Computed values

an O vacancy with added 2 H near the interface of Si4O5N2 on Si(001), 4.7 Å into the amorphous Si4O5N2 from interface 1
functional: DFT-HSE06
remark: one site in one model; one charge is only metastable; the passivant doesn't stay bonded at the defect; the defect moves or rebonds away from this site; its rebonding leaves an atom further out short of a bond; its depth differs with its charge; this method missed its lab check
(+4/0) charge transition level above the Si VBM: -1.25 eV

a regular Si-Si bond with added 2 Cl near the interface of nitrided SiO2 on Si(001), 1.2 Å into the Si from interface 1
functional: DFT-r2SCAN
remark: one site in one model; one charge is only metastable; the defect moves or rebonds away from this site; the same calculation in HSE06 missed its lab check
(+1/0) charge transition level above the Si VBM: -0.67 eV
(0/-1) charge transition level above the Si VBM: 1.17 eV

an O vacancy near the interface of HfSiO4 on Si(001), 0.8 Å into the amorphous HfSiO4 from interface 1, the upper (001) face of Si against HfSiO4, at a site bonded to 2 Si
functional: DFT-HSE06
remark: one site in one model; one charge is only metastable; a nearby site is lower; a lower state of another sort isn't counted; a lower structure may be missing; this method missed its lab check
(+2/+1) charge transition level above the Si VBM: -0.02 eV
distance of the (+2/+1) trap level below EC of Si: 1.15 eV
thermodynamic transition level ε(+2/+1) relative to the valence band maximum of amorphous HfSiO4: 2.76 eV
E_CBM(a-HfSiO4) − ε(+2/+1): 3.14 eV
(+2/0) charge transition level above the Si VBM: -0.31 eV
distance of the (+2/0) trap level below EC of Si: 1.44 eV

triply Si-backbonded Si dangling-bond defect with additional S close to where HfO2 meets the (001) face of silicon, 0.6 Å deep in Si, interface 1, top HfO2/Si(001) interface
functional: DFT-r2SCAN
remark: one site in one model; one charge is only metastable; a lower structure may be missing; the passivant also bonds to other atoms; the defect moves or rebonds away from this site; a nearby site is lower; a lower state of another sort isn't counted; its depth differs with its charge; the same calculation in HSE06 missed its lab check
(0/-1) charge transition level above the Si VBM: 0.98 eV

V_N + O near the Si2N2O/Si(001) interface, at a depth of 0.2 Å in the Si from interface 1
functional: DFT-HSE06
remark: one site in one model; this method missed its lab check
(+1/0) charge transition level above the Si VBM: 0.72 eV

N dangling bond backed by two Si in which S replaces the N, near the interface of Si3N4 on Si(001), 0.4 angstroms inside the Si3N4 (amorphous) from interface 1
functional: HISS
remark: one site in one model; one charge is only metastable; its depth differs with its charge; the same calculation in HSE06 missed its lab check
(+2/+1) charge transition level above the Si VBM: -0.15 eV
(+1/0) charge transition level above the Si VBM: -1.62 eV

Si vacancy near the interface of a ZrO2/SiO2 stack on Si(001), Si region, 7.2 Å from its upper (001) boundary with SiO2 (interface no. 1), 4 Si in the site's first coordination shell
functional: DFT-HSE06
remark: one site in one model; the defect moves or rebonds away from this site; not converged with the cell's size; this method missed its lab check
(-1/-2) charge transition level above the Si VBM: 0.94 eV
distance of the (-1/-2) trap level below EC of Si: 0.19 eV
thermodynamic transition level ε(-1/-2) relative to the valence band maximum of amorphous SiO2: 4.92 eV
E_CBM(a-SiO2) − ε(-1/-2): 2.55 eV
thermodynamic transition level ε(-1/-2) relative to the valence band maximum of amorphous ZrO2: 4.05 eV
E_CBM(a-ZrO2) − ε(-1/-2): 1.02 eV

a Si vacancy near the interface of Al2O3 on Si(001), 8.6 Å into the Si from interface 2, the lower (001) face of Si against Al2O3, at a site bonded to 4 Si
functional: DFT-HSE06
remark: one site in one model; one charge is only metastable; a nearby site is lower; a lower state of another sort isn't counted; this method missed its lab check
(+2/+1) charge transition level above the Si VBM: -0.24 eV
distance of the (+2/+1) trap level below EC of Si: 1.37 eV
thermodynamic transition level ε(+2/+1) relative to the valence band maximum of amorphous Al2O3: 3.16 eV
E_CBM(a-Al2O3) − ε(+2/+1): 2.28 eV

O vacancy near the interface of Al2O3 on SiO2 on Si(001), 1.4 Å inside the a-SiO2 layer, measured from interface 4 at the lower Si (001) face, site with 2 Si neighbours
functional: DFT-HSE06
remark: one site in one model; one charge is only metastable; includes a wider rearrangement of the stack; this method missed its lab check
(+2/0) charge transition level above the Si VBM: -0.16 eV
distance of the (+2/0) trap level below EC of Si: 1.28 eV
thermodynamic transition level ε(+2/0) relative to the valence band maximum of amorphous Al2O3: 3.01 eV
E_CBM(a-Al2O3) − ε(+2/0): 2.43 eV
thermodynamic transition level ε(+2/0) relative to the valence band maximum of amorphous SiO2: 3.50 eV
E_CBM(a-SiO2) − ε(+2/0): 3.98 eV